Computed values

formula  space group  system  functional  result
post-reaction complex of the ligand exchange CoCl2 + AlH(CH3)2 → CoHCl + Al(CH3)2Cl in the gas phase  -  spin-3/2 state  ωB97X-D3(BJ)  Al-Cl bond distance (bond that forms during the reaction) 2.31 angstrom; Mayer bond order of the new Al–Cl bond made by the reaction 0.60
reaction of AlCl3 with PH3 to form Al(PH2)Cl2 and HCl in the gas phase  -  -  ωB97X-D3(BJ)  internuclear separation of the reacting Al–Cl bond in the first reactant 2.07 angstrom; Mayer bond index for the Al-Cl bond that reacts in the first reactant 1.27; Hirshfeld charge q_Al in reactant 1 0.54 e; d(H–P) of the reacting bond in the second reactant 1.42 angstrom; H–P Mayer bond order in the second reactant (reacting bond) 0.98
Mo  Im-3m  Al-Cl pair (Al on Mo's site and Cl on Mo's site), 108-site supercell  r²SCAN  pair separation r(Al–Cl) for the most stable structure identified 4.15 angstrom
AlHCl2 + H2 → AlH2Cl + HCl protolysis transition state in the gas phase  -  on the singlet surface  ωB97X-D3(BJ)  bond-breaking Al···Cl distance 2.43 angstrom; Mayer bond order of the breaking Al–Cl bond 0.53; H–H distance of the bond being broken 1.31 angstrom; Mayer bond order of the breaking H-H bond 0.20; bond-forming Al···H distance 1.65 angstrom; Mayer bond order between the bond-forming Al and H atoms 0.70